[r2SCAN] intermetallic CoRuZnGa in I-4m2, tetragonal: Co 3d orbital occupancy per atom = 7.8, barycentre of the filled part of the Co 3d band referenced to the Fermi energy = -2.36 eV, Ru 4d orbital occupancy per atom = 7.8, barycentre of the filled part of the Ru 4d band referenced to the Fermi energy = -2.08 eV, Zn 3d orbital occupancy per atom = 9.9, barycentre of the filled part of the Zn 3d band referenced to the Fermi energy = -7.34 eV
[r2SCAN] intermetallic Y3MgCu4 in R-3m, rhombohedral: principal component of the electric field gradient at the magnesium site = 0.23 ×10²¹ V/m², EFG asymmetry (Mg) = 0.00, size of the Mg NMR quadrupolar coupling C_Q = 1.13 MHz, highest nuclear quadrupole resonance frequency of magnesium = 0.338 MHz
[r2SCAN] calcium manganese phosphide (Ca5MnP4) in Cm, monoclinic: E above hull = 39 meV per atom, E_coh = 3.93 eV/atom, calculated density = 2.60 g/cc
[r2SCAN] Sc4CoNi2Rh in R-3m: Sc 3d orbital occupancy per atom = 1.9, barycentre of the filled part of the Sc 3d band referenced to the Fermi energy = -2.24 eV, Co 3d orbital occupancy per atom = 7.9, barycentre of the filled part of the Co 3d band referenced to the Fermi energy = -2.13 eV, Ni 3d orbital occupancy per atom = 8.8, barycentre of the filled part of the Ni 3d band referenced to the Fermi energy = -2.35 eV
[r2SCAN] Sc6Ga2Al in P-62m: site-resolved magnetic moment (Ga) = -0.06 Bohr magnetons, site-resolved magnetic moment (Al) = -0.05 Bohr magnetons
[r2SCAN] intermetallic Ag4AuZn10 in C2/m, monoclinic: resistivity–mean free path product along the worst axis = 10.5 ×10⁻¹⁶ Ω m²
[r2SCAN] tantalum cobalt silicide (Ta4CoSi) in I422, tetragonal: mean Bader basin volume V_Bader of Ta = 15.9 Å^3, mean Bader basin volume V_Bader of Co = 14.4 Å^3, mean Bader basin volume V_Bader of Si = 16.1 Å^3
[r2SCAN+rVV10] Cs2PbCd2Te4 in C2/m: mean Bader basin volume V_Bader of Cs = 40.2 Å^3, mean Bader basin volume V_Bader of Pb = 27.3 Å^3, mean Bader basin volume V_Bader of Cd = 22.9 Å^3, mean Bader basin volume V_Bader of Te = 47.0 Å^3
[r2SCAN] Y5Mg4In in P4/mmm: mean atomic volume = 27.4 Å³ per atom
[r2SCAN] rubidium cadmium hydride (Rb3CdH5) in I4/mcm, tetragonal: average Bader charge of Rb = 0.80 e, average Bader charge of Cd = 0.49 e, average Bader charge of H = -0.58 e
[r2SCAN] intermetallic NiIr2 in C2/m, monoclinic: principal component of the electric field gradient at the nickel site = -2.02 ×10²¹ V/m², EFG asymmetry (Ni) = 0.56, size of the Ni NMR quadrupolar coupling C_Q = 7.91 MHz, highest nuclear quadrupole resonance frequency of nickel = 4.16 MHz
[r2SCAN+rVV10] strontium calcium lead bromide (Sr2CaPbBr8) in P2/m, monoclinic: mean atomic volume = 35.6 Å³ per atom
[r2SCAN] intermetallic YRuGa2 in Pnma, orthorhombic: rigidity modulus = 36.1 GPa, elastic modulus (E) = 98.1 GPa, Poisson's ratio (μ) = 0.36, calculated density = 7.39 g/cc, bulk modulus = 116 GPa, universal anisotropy index (5G_V/G_R + K_V/K_R − 6) = 1.7
[r2SCAN] strontium zinc sulfide (Sr2ZnS3) in Pnma, orthorhombic: average Bader charge of Sr = 1.55 e, average Bader charge of Zn = 0.88 e, average Bader charge of S = -1.32 e
[r2SCAN+rVV10] diindium pentatelluride (In2Te5) in C2/m, monoclinic: Pugh ratio (K/G) = 1.60, longitudinal elastic wave velocity (v_l) = 2.49 km/s, speed of sound (transverse waves) = 1.46 km/s, Debye sound velocity v_D = 1.62 km/s, T_D = 148 K, minimal lattice thermal conductivity (k_min) = 0.28 W/(m·K)
[r2SCAN] thallium nickel sulfide (TlNi2S3) in P-3m1, trigonal: Tl 6s orbital occupancy per atom = 1.9, band center ε_6s − E_VBM of occupied Tl states = -5.16 eV, Tl 6p orbital occupancy per atom = 1.1, Ni 3d orbital occupancy per atom = 8.6, band center ε_3d − E_VBM of occupied Ni states = -2.12 eV, S 3p orbital occupancy per atom = 4.5